Simulation summary

| Formula | Space group | System | Theory | Remark | Electron work function [eV] | observed |
|---|---|---|---|---|---|---|
| BaIn4 | I4/mmm | (100) surface, 9.9 Å film | r2SCAN | - | 3.80 | - |
| Pd3In | - | (100) film, about 8 Å thick ({110} on the underlying tetragonal axes), with Mg for the outermost In | PBEsol | - | 4.59 | - |
| elemental chromium (Cr) | - | (001)-oriented film, ca. 10 Å thick, outermost chromium exchanged for manganese | r2SCAN | doubtful | 3.77 | - |
| TiNbN₂(001) slab | I4₁/amd | slab thickness = 6.4 Å | r2SCAN | - | 2.68 | - |
| C54-titanium disilicide(001) slab | - | slab thickness = 6.4 Å | PBE | - | 3.78 | TiSi2 (Fddd): work function 4 eV |
| ordered TaAs₀.₅P₀.₅(010) slab | Imm2 | slab thickness = 6.8 Å | LDA | - | 4.83 | - |
| ScTaPd₂Sn₂(112̄0) slab | R3m | slab thickness = 6.7 Å | PBE | - | 4.29 | - |
| Th2S3-type Ti2O3 | Pnma | (001) surface, 16.4 Å film | PBEsol | doubtful | 3.47 | Ti2O3 (R-3c): work function 3.9 eV (single crystal, (10-12) face, UHV cleaved) |
| HfWFe₂(110) slab | P4/mmm | slab thickness = 8.5 Å | RPBE | doubtful | 4.07 | - |
| MnCrGe₂(110) slab | Fm3̄m | slab thickness = 8.2 Å | PBE | - | 4.59 | - |
| WRuO₄(010) slab | Cmmm | slab thickness = 10.3 Å | PW91 | - | 5.05 | - |
| Hf₂Zr₂C₃N(112̄0) slab | R3̄m | slab thickness = 8.2 Å | r²SCAN+rVV10 | - | 3.50 | - |
| lithium iron arsenide (LiFeAs) | P4/nmm | (100) surface plane, slab thickness = 5.7 Å | PBE | - | 4.00 | - |
| TiMoN(100) slab | I4̄m2 | slab thickness = 4.2 Å | PBEsol | - | 3.82 | - |
| TiVO₄(100) slab | Cmmm | slab thickness = 12.9 Å | PBE | - | 5.63 | - |
| epsilon-Ag₃Sn(100) slab | Pmmn | slab thickness = 4.8 Å | r2SCAN | - | 4.36 | - |
| WP | I41md | (100) surface, 8.0 Å film | PBEsol | - | 4.93 | - |
| iron monoselenide (FeSe) | - | arsenic-on-selenium substitution in a sheet, x_As = 12.5% | PBEsol | doubtful | 4.48 | - |
| MoSi2-type AlAu₂(001) slab | I4/mmm | slab thickness = 8.8 Å | r2SCAN | - | 4.69 | - |
| NbC | - | (110) film, about 13 Å thick | PBEsol | - | 3.92 | - |
| TiNiSi₂(100) slab | Pmn2₁ | slab thickness = 3.8 Å | PBEsol | - | 4.56 | - |
| tantalum monoarsenide (TaAs) | I4₁md | (100) surface plane, slab thickness = 5.1 Å | HSEsol | doubtful: the step to a band edge, which was taken from another method's bands, may not hold here | 4.75 | - |
| TaWGe₂Si₂(100) slab | C2/m | slab thickness = 8.2 Å | PBEsol | - | 4.37 | - |
| IrPtSi₂(100) slab | Pmn2₁ | slab thickness = 3.5 Å | PBEsol | - | 4.72 | - |
| Si₃C(112̄0) slab | R3m | slab thickness = 6.6 Å | r2SCAN | - | 4.89 | - |
| TiPdSi₂(010) slab | Pmc2₁ | slab thickness = 9.5 Å | optB88-vdW | - | 4.77 | - |
| FeCo₂(0001) slab | P3̄m1 | slab thickness = 18.5 Å | LDA | - | 5.31 | - |
| Pt₂NiCd(010) slab | C2/m | slab thickness = 6.9 Å | r2SCAN | - | 4.50 | - |
| ordered Ta₀.₅Nb₀.₅N(112̄0) slab | P6̄m2 | slab thickness = 4.4 Å | PBEsol | - | 4.15 | - |
| WCu₅(101̄0) slab | P6₃22 | slab thickness = 3.9 Å | PBE | - | 4.13 | - |
| Pt2GeSi | Pmc21 | (010) surface, 6.0 Å film | PBE | - | 4.63 | - |
| ordered NiGe₀.₅Si₀.₅(100) slab | P2₁ | slab thickness = 4.7 Å | PW91 | - | 4.47 | - |